Computed values

Ti$_{5}$CuSb$_{3}$ in P6$_{3}$/mcm | PBEsol, quasi-harmonic to first order | mean linear CTE (300–1000 K, PBEsol): 11.3 ppm/°C | orientationally averaged linear TEC α at T = 300 K (GGA-PBEsol): 10.5 ppm/°C | mode-averaged Grüneisen parameter at 300 K calculated with the PBEsol functional: 1.78 | isochoric thermal pressure coefficient at 300 K calculated with the PBEsol functional: 4.08 MPa/K
CaSO$_{4}$ (calcium sulfate) in P6$_{2}$22 | DFT-r2SCAN | max. principal κ$_{L}$ (300 K, BTE, r2SCAN): 3.49 W/(m·K) | phonon mean free path at which the normalized cumulative κ$_{L}$ reaches 0.5 (BTE with r2SCAN, T = 300 K): 14.5 nm | isotope-pure κ$_{ph}$ at T = 300 K, averaged over directions (BTE, r2SCAN): 2.72 W/(m·K) | four-phonon contribution to the total scattering rate of heat-carrying phonons at 300 K (BTE, r2SCAN): 16 %
YFeSi$_{2}$ in P2$_{1}$/m | DFT-r2SCAN | volumetric mass density: 5.15 g/cm³ | energy above the convex hull of competing phases: -13 meV per atom | cohesive energy of the solid: 5.16 eV per atom | DOS at E$_{F}$: 0.37 per eV per atom
La$_{2}$Cu$_{2}$O$_{2}$SeS in P4mm | DFT-HSE06 | static dielectric constant: 19.6
CdAlSbTe in R3m | DFT-r2SCAN | V/N: 32.0 Å³/atom
K7NaSe3 in P63mc, element: K | r2SCAN+rVV10, harmonic | r2SCAN rms vibrational amplitude of K per Cartesian direction at 298 K: 0.210 Å
BaTi$_{4}$S$_{8}$ in R$\bar{3}$m | DFT-PBEsol | calculated E$_{g}$: 0.00 eV
MoMn$_{2}$B$_{4}$ in Immm | r2SCAN, from the Fermi surface | ⟨ħω_p⟩: 4.59 eV
NaBiO$_{2}$ in C2/c | r2SCAN+rVV10 | electron density-of-states effective mass: 0.43 m_0 | electron effective mass in the lightest direction: 0.25 m_0 | largest principal value of the conduction-band effective mass tensor: 0.82 m_0 | CB to CB+1 separation ΔE at the CBM k-point: 1.61 eV | density of states effective mass of holes m$_{dh}$: 0.99 m_0 | effective hole mass m$_{h}$* along the direction of smallest mass: 0.42 m_0
TbRe2SiC in Cmcm | DFT-r2SCAN (remark: 4f levels left out) | calculated E$_{g}$: 0.00 eV
KCrSe$_{3}$ in Cmcm | r2SCAN+rVV10 | volumetric mass density: 4.45 g/cm³ | cohesive energy of the solid: 3.42 eV per atom
KGeAs in P6$_{3}$mc | DD-r2SCANH with spin-orbit coupling | calculated E$_{g}$: 0.97 eV
Ra$_{2}$Pt$_{2}$I in P6$_{3}$/mmc | r2SCAN+rVV10 | middle plasma frequency divided by the lowest: 6.0
LiMgRh$_{3}$Cd in P$\bar{6}$ | DFT-PBE | volumetric mass density: 8.26 g/cm³ | energy above the convex hull of competing phases: 91 meV per atom | cohesive energy of the solid: 3.69 eV per atom | DOS at E$_{F}$: 0.53 per eV per atom
GeI$_{2}$ (germanium diiodide) in R$\bar{3}$m | r2SCAN+D4 | static dielectric constant: 42.6
Pt5Ga3 in Cmmm | r2SCAN, for the best-conducting or the mean polarisation (remark: above a zero of ε1 at 1.45 eV that is too damped to count) | energy ħω_pl of the lowest plasma resonance (highest-conductivity or mean polarisation): 16.21 eV
TeIBr in P21/c | DFT-r2SCAN | electric field gradient V$_{zz}$ at the I site: 103.64 10²¹ V/m² | EFG asymmetry parameter η at I: 0.13 | highest pure quadrupole resonance frequency of iodine-127: 515.5 MHz
Li$_{2}$GeSe$_{3}$ in Cmc2$_{1}$ | DFT-HSE06 | calculated minimum vertical gap between the valence and conduction bands: 1.47 eV
ReAlSi in Ibam | r2SCAN+rVV10 | electron band mass: 0.54 m_0
NaZnP in F$\bar{4}$3m, carriers: holes | PBEsol, with the gap widened to HSE06's | electronic dielectric constant with a scissor shift to the HSE06 band gap: 8.8 | ε$_{static}$ (E$_{g}$ widened to the HSE06 value): 14.9
CaCu$_{2}$SnP$_{2}$ in P$\bar{3}$m1 | DFT-r2SCAN | net magnetic moment μ: 0.00 μB per atom
Y2Se3Br in Immm | DFT-HSE06 | calculated minimum vertical gap between the valence and conduction bands: 1.22 eV
BaMnSbF in P4/nmm | r2SCAN+rVV10 | electron density-of-states effective mass: 3.64 m_0 | electron effective mass in the lightest direction: 1.73 m_0 | largest principal value of the conduction-band effective mass tensor: 3.18 m_0 | CB to CB+1 separation ΔE at the CBM k-point: 0.00 eV | density of states effective mass of holes m$_{dh}$: 3.13 m_0 | effective hole mass m$_{h}$* along the direction of smallest mass: 0.42 m_0
Pd$_{5}$IrTe$_{4}$ in C2 | r2SCAN+rVV10 | volumetric mass density: 9.80 g/cm³ | energy above the convex hull of competing phases: 52 meV per atom | cohesive energy of the solid: 4.29 eV per atom | DOS at E$_{F}$: 0.36 per eV per atom